First-principles data

Q: What does PBEsol on r²SCAN+rVV10 geometries give for perovskite-phase BaTiO3 with Zn occupying 1 of the Ti sites and La occupying 2 of the Ba sites in 8 formula units (zero-stress geometry with Cm symmetry, lowest-energy atomic arrangement found, axes chosen so that apc ≤ bpc ≤ cpc) (remark: not checked against measurements)?
A: The mean Born effective charge of O along a is -3.08 e, the mean Born effective charge of O along b is -2.95 e and the mean Born effective charge of O along c is -2.95 e.

Q: What does PBEsol on r²SCAN+rVV10 geometries give for perovskite-phase SrTiO3 with Na occupying 4 of the Sr sites and Ta occupying 4 of the Ti sites in 8 formula units (SG P1, 1 SQS cell, unstressed, pc axes a ≤ b ≤ c) (remark: not checked against measurements)?
A: The mean Born effective charge of O along a is -3.09 e, the mean Born effective charge of O along b is -3.04 e and the mean Born effective charge of O along c is -2.96 e.